Computed values

LAK on r2SCAN geometries gives an O atom (bonded to 3 In and 1 Zn at 2.06 to 2.18 Å) in amorphous In-Ga-Zn oxide (In:Ga:Zn = 2:1:2) (defect-free, quenched sample 5) (remark: such values missed their lab check; a learned potential made the glass) a quadrupole coupling C_Q of ¹⁷O of -1.84 MHz.

rev-vdW-DF2 gives the reaction (CH3)2NNH2* → N(CH3)2* + NH2* on Ru(0001) precovered with 1.9 (MeCp) per nm² (slab area 1.59 × 10⁻¹⁴ cm² per cell) (remark: this method missed its lab check on clean surfaces' barriers; the clean surface's cell may differ in width) an energy of the transition state less that on the clean surface, both relative to the gas of 0.51 eV.

RPBE//rev-vdW-DF2 predicts that the reaction Ta(NH)I3* + H* → Ta(NH)I2* + HI* on N-terminated ε-TaN(10-11) (remark: a pose with a barely broken bond is lower; the barrier may be far too high, as the path may not begin at the reactant's lowest pose) has an activation barrier from the separately adsorbed reactants of 2.80 eV.

r2SCAN+rVV10 predicts that a shorted capacitor of polar (Pca21) Hf0.5Zr0.5O2 (001) between W(110) electrodes (8 cation planes thick, ordered alloy, bcc W strained to fit the film, abrupt single-domain model, polarization counted from cubic fluorite, with Sr in place of all the outermost cations and 1 O removed for each outermost cation at its top interface, polarized toward the top interface) (remark: the same calculation in HSE06 missed its lab check; the film became distorted at an interface) has an electron barrier (interface that the polarization points away from) of 1.89 eV, an electron barrier (interface that the polarization points toward) of 2.55 eV, a hole barrier (interface that the polarization points away from) of 2.75 eV and a hole barrier (interface that the polarization points toward) of 2.10 eV.

ωB97X-D3(BJ) gives an intermediate species in the vapor-phase ligand exchange of InCl3 with BBr3 producing InBrCl2 and BBr2Cl (singlet state, old and new bonds both present) an entropy at 298 K and 1 bar relative to the separated reactants of -159.0 J/(mol K) and a total Hirshfeld charge on the first reactant's atoms of 0.10 e.

HSE06 predicts that a near-interface V_Si for HfO2/SiO2 on Si0.75Ge0.25(001) with the in-plane lattice constant of Si (1.6 Å into the Si0.75Ge0.25 from interface 4, the lower (001) face of Si0.75Ge0.25 against SiO2, at a site bonded to 4 Si, Fermi level at the VBM of Si0.75Ge0.25, against Si) (remark: one site in one model; includes a wider rearrangement of the stack; not checked against measurements) has a formation energy (charge -1) of 2.95 eV and a formation energy (charge -2) of 3.88 eV.

r2SCAN+rVV10//rev-vdW-DF2 gives the reaction Ni(CH2CHCH2)(Cp)* → Ni(Cp)* + CH2CHCH2* on Ni/Si-terminated NiSi(111) precovered with 1.9 (Cp) per nm² (slab area 1.54 × 10⁻¹⁴ cm² per cell) (remark: the same calculation in rev-vdW-DF2 missed its lab check on clean surfaces' barriers; the clean surface was searched harder than the layer; DFT didn't follow the whole path; the clean surface's cell may differ in width; it binds differently on the clean surface) an energy of the transition state less that on the clean surface, both relative to the gas of -0.11 eV.

ωB97M-V//r2SCAN+rVV10 predicts that the reaction Al(CF3COO)2* + F* → AlF(CF3COO)2(g) at the added Al atom (originally bonded to 5 F) on α-AlF3(01-12) decorated with a single added AlF3 unit (periodic surface cell, 1.92 nm² in area) (remark: not checked against measurements) has a desorption energy of the etch product of 4.39 eV.

PBEsol ΔSCF on HSE06 geometries gives a Ga atom (bonded to 1 H at 1.60 Å and 3 O at 1.81 to 1.88 Å; bonded to the added H; 0.6 Å into the β-Ga2O3 from the interface) at interstitial H (charge -1; 1.1 Å into the β-Ga2O3 from the interface) in a stack of a-SiO2 on (-201)-oriented β-Ga2O3 (remark: atoms' shifts narrowly missed their lab check; one small model of the interface; includes a wider rearrangement of the stack; a lower structure may be missing) a core-level Ga 2p binding-energy shift (relative to the same atom without the defect) of -0.90 eV, an initial-state part of the Ga 2p shift (relative to the same atom without the defect) of -0.72 eV and a final-state (screening) part of the Ga 2p shift (relative to the same atom without the defect) of -0.18 eV.

rev-vdW-DF2 predicts that atomic I adsorbed on Al-terminated θ-CuAl2(001) precovered with 6.8 CH3 per nm² (slab area 1.46 × 10⁻¹⁴ cm² per cell) (remark: this method missed its lab check on clean surfaces; the surface itself rearranges; the layer rearranges into a higher form than its reference, and a lower one may exist) has an adsorption energy (negative if bound) of -2.42 eV and a change in adsorption energy from the clean surface (positive if weaker) of 0.43 eV.

r2SCAN molecular dynamics predicts that one impact of a neutral 50 eV Ar atom on pristine (100) facet of MgO (0° (normal) incidence, 0.62 Å from O and 1.48 Å from Mg, both at zero depth, 0 K, depth below the topmost host atom, negative for positions above it) (remark: one trajectory, not a mean) has a distance from the projectile to its nearest atom (at 24.6 fs) of 1.64 Å, a distance from the projectile to its nearest atom (at 33.9 fs) of 2.11 Å, a distance from the projectile to its nearest atom (at 88.4 fs) of 2.43 Å, a distance from the projectile to its nearest atom (at 148.2 fs) of 2.40 Å, a distance from the projectile to its nearest atom (at 192.1 fs) of 2.95 Å and a distance from the projectile to its nearest atom (at 264.1 fs) of 4.28 Å.

HSE06 gives a Ca atom occupying an Al lattice site paired with a Mg atom occupying an Al lattice site in aluminium nitride (charge +1, spin 3/2, about Cs symmetry, nucleus: Al with 4 N at 1.85 to 1.95 Å, 4.08 Å from the atom with the most spin, mean of 2 alike) (remark: a state with opposed spins is lower; the ground state is unsure) a quadrupole coupling eQVzz/h of ²⁷Al of 11.1 MHz, a field-gradient asymmetry η of 0.22, a net spin on the atom (in its Voronoi cell) of -0.002 electrons, a net s spin on the atom (in its PAW sphere) of -0.002 electrons, a net p spin on the atom (in its PAW sphere) of -0.005 electrons and a net d spin on the atom (in its PAW sphere) of 0.003 electrons.

HSE06 on r2SCAN geometries predicts that In2O3 (space group Ia-3) with 6.25% of the In atoms replaced by Bi (1.9×10²¹ cm⁻³) (neutral dopants periodically arranged on sites of symmetry -3 with 6-fold oxygen coordination, undoped lattice constants from r2SCAN, SOC omitted) (remark: not checked against measurements; another form is close in energy, and other methods may prefer it) has a calculated mean energy of the impurity band in the gap (above the valence band edge) of 1.22 eV, a calculated bottom of the impurity band in the gap (above the valence band edge) of 0.81 eV, a calculated top of the impurity band in the gap (above the valence band edge) of 1.29 eV, a filling of the impurity band in the gap of 100 %, a share on Bi of the impurity band in the gap of 27 % and a share on Bi's neighbors of the impurity band in the gap of 59 %.

r2SCAN predicts that an O atom (neighbours In at 2.08 Å (which has 4 O), In at 2.22 Å (6 O), In at 2.25 Å (6 O), In at 2.31 Å (5 O)) in amorphous InZnO_x (In/Zn = 2/1) (quenched structure 8, no defects) (remark: not checked against measurements; a learned potential made the glass) has an initial-state O 1s binding-energy shift (relative to its element's mean in the defect-free film) of 0.25 eV.

HSE06 gives a Si dangling bond (backed by three Si) with added F near the interface of HfO2/SiO2 on Si(001) (0.6 Å below the upper SiO2/Si(001) interface (interface 1), in the Si) (remark: one site in one model; shallow levels aren't counted; a lower structure may be missing) a stable charge across the gap of Si of 0.00 e.

HSE06 predicts that Mg on a lattice site in germanium (at the measured lattice, charge -1, spin 1/2, about Cs symmetry, nucleus: Ge with 4 Ge at 2.42 to 2.45 Å, 2.42 Å from the atom with the most spin) (remark: not fully relaxed; probably depends on the cell's size; sensitive to the k-mesh) has a net spin on the atom (in its Voronoi cell) of 0.013 electrons, a net s spin on the atom (in its PAW sphere) of -0.001 electrons, a net p spin on the atom (in its PAW sphere) of 0.005 electrons and a net d spin on the atom (in its PAW sphere) of 0.003 electrons.